Simulation summary

Crystal, Space group, System, Functional, Remark, Surface energy σ [J/m^2]
tetragonal Y2PtAg(110) surface, "P4/mmm, tetragonal", 7.4 Å thick film, SCAN+rVV10, doubtful: it includes the strain energy of another functional's geometry, 1.3